Calculations on the Pd_Ga defect in zinc-blende GaAs [No. 216] (charge 0, spin 3/2, about Td symmetry, nucleus: As with 4 Ga at 2.45 to 2.46 Å, 6.18 Å from the atom with the most spin, mean of 12 alike) with PBEsol on HSE06 geometries (remark: the ground state is unsure; the isotropic part lacks core polarization; in a test radical the isotropic part was over 25% off the all-electron value) yield an isotropic part of the ⁷⁵As hyperfine interaction of 13.4 MHz and a ⁷⁵As anisotropic HFCC (A∥ − A_iso)/2 of 4.06 MHz.